{"formula": "low-cristobalite SiO₂ (101) facet terminated by single silanols at 4.9/nm²", "case": "Cl atom (in Cl2H2HfN; bonded to Hf; one of 2 alike) of the adsorbed product of the step O-HfCl3* + NH3 → O-HfCl2(NH2)* + HCl (earlier: HfCl4 binds at O-H and loses Cl as HCl), at a coverage of 0.61/nm²", "xc": "r2SCAN ΔSCF on r2SCAN+rVV10 geometries", "remark": "its lab check passed, but had no case like this; the product may have lower forms", "core-level Cl 2p3/2 binding energy (from the vacuum level of the adsorbate-free surface, calibrated to one measured line) [eV]": 204.77}
{"formula": "Ni₂LuGe₂", "sg": "I4/mmm, No. 139", "xc": "TASK", "remark": "not checked against measurements", "Fermi surface area summed over both spins [Å⁻²]": 28.4, "mean Fermi velocity [×10⁵ m/s]": 5.88, "density of states at the Fermi level [states/(eV atom)]": 0.564}
{"formula": "NiAl(110) with 9.7 F per nm² on its terrace", "case": "etch step *AlF2 + *F → AlF3(g) (the Al is an adatom, and takes F from the terrace), 0.92 nm² cell", "xc": "r2SCAN+rVV10", "remark": "other bonds change too", "Bader charge of the reacting Ni atom at the transition state [e]": -1.18, "Bader charge of the reacting F atom at the transition state [e]": -0.89}
{"formula": "amorphous phase of InGaZnO₄ (270 K/ps quench)", "case": "O atom (bonded to 2 In and 2 Zn; 3.00 Å from the defect) at an O vacancy holding one H (charge -1; as H on metal; the missing O was bonded to 1 In, 1 Ga and 1 Zn; nearest metals Zn at 1.5 Å, Ga at 2.0 Å, In at 2.8 Å, In at 3.2 Å and Ga at 3.3 Å)", "xc": "r2SCAN", "remark": "not checked against measurements; a learned potential made the glass; it may ionize in a larger cell; metals trap two of the electrons, and in HSE06 such forms are almost never as stable as charge +1; without the cell's charged background, about 0.2 eV higher per unit of positive charge; with the core hole its sign may differ", "initial-state O 1s binding-energy shift (relative to its element's mean in the defect-free film) [eV]": 0.19, "initial-state O 1s binding-energy shift (relative to the same atom without the defect) [eV]": 0.14}